Simulation summary

r2SCAN+rVV10 run on amorphous SiO₂ slab bearing 4.1 OH per square nanometer of surface, band of the Si-O stretch of O bonded to Mo and Si (mixed with the symmetric Mo-O stretch of O bonded to Mo and Si; the higher in wavenumber of 2 such; one mode per cell) at the reacting site before the step O-H* + (O)2MoCl3* → (O)3MoCl2* + HCl (earlier: MoCl5 binds at O-H and loses Cl as HCl, then the grafted group loses Cl as HCl to another O-H), 1.5 nm² cell (remark: one small patch, and a learned potential made the glass) finished: average bond length for the stretching mode = 1.647 Å